formula & space group & case & functional & remark & result \\
\hline
SiMe3(NMe2) adsorbed on Si(100)-(2×1), with one H on each dimer atom & - & intact molecule, surface coverage 0.85 nm^-2 & CCSD(T)-corrected RPA+rSE//r2SCAN+rVV10 & not checked against measurements & adsorbate binding energy E_b (more negative = stronger binding) -0.42 eV \\
CoSi2 & Fm-3m, cubic & substitutional molybdenum impurity at the silicon site (MoSi), Δμ_i ≤ 0 and vacancy E_f ≥ 0 as the only bounds on the rich limits, no limits from other compounds & r²SCAN & not checked against measurements & heat of solution of bulk molybdenum at the Co-rich limit 0.09 eV; heat of solution of bulk molybdenum at the Si-rich limit 0.71 eV \\
vacuum-separated HfO2 (100) slab containing 6 cation planes and constructed from the nonpolar orthorhombic structure (space group Pbcn) & - & Miller indices referred to a 4.9 × 5.7 × 5.2 Å cell, clean surface & r2SCAN+rVV10 & not checked against measurements; the k-mesh can miss a band edge & electron affinity from the bulk CBM, averaged over both surfaces 2.75 eV \\
gas-phase dissociation MoEtCl → MoEt + Cl & - & - & r2SCAN-D4//ωB97X-D3(BJ) & not checked against measurements & D_0 4.40 eV \\
InGaZnO4 (amorphous, quench rate = 3 K/ps) & - & O atom (bonded to 2 Ga and 1 Zn; 2.63 Å from the defect) at interstitial H (charge -1; as a hydroxyl; nearest metals Zn at 2.3 Å, Zn at 2.6 Å, Zn at 2.6 Å, In at 2.7 Å and Zn at 2.9 Å) & r²SCAN & such values missed their lab check; a learned potential made the glass; metals trap two of the electrons, and in HSE06 such forms are almost never as stable as charge +1; includes a lasting rearrangement of the glass & ¹⁷O quadrupole coupling constant (C_Q) 5.06 MHz; EFG asymmetry parameter η 0.71 \\
α-quartz SiO2 & P3221 & B on Si's site next to C on O's site, charge 0, spin 1/2, about C1 symmetry, nucleus: O with 1 C at 1.38 Å and 1 Si at 1.63 Å, 1.38 Å from the atom with the most spin & HSE & - & isotropic hyperfine parameter a for ¹⁷O -15.9 MHz; A_dip(¹⁷O) (A∥ = A_iso + 2A_dip) -21.5 MHz; ¹⁷O quadrupolar coupling constant C_Q -9.66 MHz; EFG asymmetry parameter η 0.23; net spin within the atom's Voronoi cell 0.117 electrons; s contribution to the site's PAW-sphere spin magnetisation 0.002 electrons \\
formation of the CO⁺/Ru(CO)2⁻ ion pair in electron collisions with free Ru(CO)3 molecules & - & - & PBE0-D3(BJ)//ωB97X-D3(BJ) & not checked against measurements & thermodynamic threshold energy at 0 K 14.39 eV \\
gas-phase reaction Al(C2H5)2(acac) → Al(C2H5)2 + acac & - & acac: acetylacetonate & r2SCAN+rVV10//PBE0-D3(BJ) & not checked against measurements & molar reaction enthalpy at 298 K 568.2 kJ/mol \\
rock-salt LaSe & - & r2SCAN-optimized geometry & LAK & without dispersion, so weakly bound layers or chains may lie too far apart & ballistic-limit conductance per cross-sectional area, current crossing the (001) plane 0.586 ×10¹⁵ S/m²; ballistic-limit conductance per cross-sectional area, current crossing the (110) plane 0.612 ×10¹⁵ S/m²; ballistic-limit conductance per cross-sectional area, current crossing the (111) plane 0.623 ×10¹⁵ S/m² \\
Rh & Fm-3m, cubic & freestanding 0.4-nm-thick (110)-oriented thin film, number of atomic layers N = 3 & RPBE on rescaled r2SCAN geometries & this method missed its lab check on elements' work functions & work function 4.19 eV \\
bare, unpassivated (0001) surface of the α polymorph of Al2O3 & - & surface Al atom (bonded to 3 O, and to C of the adsorbate; 0.5 Å above the adsorbate-free surface's top heavy atom) beside reacted ZnEt2 (split into C2H5Zn (on O) and C2H5 (on Al)), surface concentration Γ = 0.73 nm⁻² & r2SCAN on r2SCAN+rVV10 geometries & other products may be lower & Al Bader charge (ground state) 2.43 e; Bader charge on Al in the core-hole state, including the charge of the hole 2.79 e \\
gaseous ZrMeCl & - & name: chloro(methyl)zirconium & binary-encounter-Bethe (BEB) theory on Hartree-Fock orbitals with an ωB97M-V threshold & not checked against measurements; its ionization threshold is unsure; Hartree-Fock's electronic state may differ from DFT's; a ground state's spin is unsure & rate coefficient for ionization by electron impact (Maxwell–Boltzmann distribution, k_BT_e = 2 eV) 1e-15 m³/s; rate coefficient for ionization by electron impact (Maxwell–Boltzmann distribution, k_BT_e = 3 eV) 5.2e-15 m³/s; rate coefficient for ionization by electron impact (Maxwell–Boltzmann distribution, k_BT_e = 5 eV) 2.4e-14 m³/s; rate coefficient for ionization by electron impact (Maxwell–Boltzmann distribution, k_BT_e = 10 eV) 1e-13 m³/s \\